DFT results

r²SCAN run on Ba₂Cu₂Al₃ (C2/m, No. 12) finished: optical absorption per unit volume of a small spherical particle in water between 400 and 700 nm = 18 μm²/μm³, optical absorption per unit volume of a small spherical particle in water between 700 and 1350 nm = 6.8 μm²/μm³
r²SCAN run on Cu₆Au₅Ge (Immm, No. 71) finished: optical absorption per unit volume of a small spherical particle in water between 400 and 700 nm = 24 μm²/μm³, optical absorption per unit volume of a small spherical particle in water between 700 and 1350 nm = 2.3 μm²/μm³
r²SCAN run on PdPtB (Pmn2₁, No. 31) finished: optical absorption per unit volume of a small spherical particle in water between 400 and 700 nm = 15 μm²/μm³, optical absorption per unit volume of a small spherical particle in water between 700 and 1350 nm = 7.3 μm²/μm³
r²SCAN run on Ti8PdCu3 (P4/mmm) finished: optical absorption per unit volume of a small spherical particle in water between 400 and 700 nm = 15 μm²/μm³, optical absorption per unit volume of a small spherical particle in water between 700 and 1350 nm = 3.9 μm²/μm³
r²SCAN run on UPd₂Al₃ (P6/mmm, No. 191) finished: optical absorption per unit volume of a small spherical particle in water between 400 and 700 nm = 19 μm²/μm³, optical absorption per unit volume of a small spherical particle in water between 700 and 1350 nm = 5.0 μm²/μm³
r²SCAN run on BaLaPd₂ (P2₁/m, No. 11) finished: optical absorption per unit volume of a small spherical particle in water between 400 and 700 nm = 19 μm²/μm³, optical absorption per unit volume of a small spherical particle in water between 700 and 1350 nm = 7.5 μm²/μm³
r²SCAN run on Hf₄PdC₂ (Cmcm, No. 63) finished: optical absorption per unit volume of a small spherical particle in water between 400 and 700 nm = 19 μm²/μm³, optical absorption per unit volume of a small spherical particle in water between 700 and 1350 nm = 5.9 μm²/μm³
r²SCAN run on Pd₅Ga₃ (Pbam, No. 55) finished: optical absorption per unit volume of a small spherical particle in water between 400 and 700 nm = 20 μm²/μm³, optical absorption per unit volume of a small spherical particle in water between 700 and 1350 nm = 4.4 μm²/μm³
r²SCAN run on BaYPd₂As₂ (P3̄m1, No. 164) finished: optical absorption per unit volume of a small spherical particle in water between 400 and 700 nm = 21 μm²/μm³, optical absorption per unit volume of a small spherical particle in water between 700 and 1350 nm = 8.1 μm²/μm³
r²SCAN run on La₄ZnGa₂ (R3̄m, No. 166) finished: optical absorption per unit volume of a small spherical particle in water between 400 and 700 nm = 16 μm²/μm³, optical absorption per unit volume of a small spherical particle in water between 700 and 1350 nm = 4.6 μm²/μm³
r²SCAN run on Sc₂Ru₄Ga₃ (C2/m, No. 12) finished: optical absorption per unit volume of a small spherical particle in water between 400 and 700 nm = 12 μm²/μm³, optical absorption per unit volume of a small spherical particle in water between 700 and 1350 nm = 4.2 μm²/μm³
r²SCAN run on Zr₃Bi (P2₁/m, No. 11) finished: optical absorption per unit volume of a small spherical particle in water between 400 and 700 nm = 13 μm²/μm³, optical absorption per unit volume of a small spherical particle in water between 700 and 1350 nm = 5.4 μm²/μm³
r²SCAN run on NbGaAl (Cmcm, No. 63) finished: optical absorption per unit volume of a small spherical particle in water between 400 and 700 nm = 12 μm²/μm³, optical absorption per unit volume of a small spherical particle in water between 700 and 1350 nm = 5.9 μm²/μm³
r²SCAN run on CaPdGa₂Al (Imm2, No. 44) finished: optical absorption per unit volume of a small spherical particle in water between 400 and 700 nm = 20 μm²/μm³, optical absorption per unit volume of a small spherical particle in water between 700 and 1350 nm = 5.0 μm²/μm³
r²SCAN run on Sc₃RuGa₂ (P4/mmm, No. 123) finished: optical absorption per unit volume of a small spherical particle in water between 400 and 700 nm = 12 μm²/μm³, optical absorption per unit volume of a small spherical particle in water between 700 and 1350 nm = 3.4 μm²/μm³
r²SCAN run on Hf₃Zn₃N (Fd3̄m, No. 227) finished: optical absorption per unit volume of a small spherical particle in water between 400 and 700 nm = 18 μm²/μm³, optical absorption per unit volume of a small spherical particle in water between 700 and 1350 nm = 5.7 μm²/μm³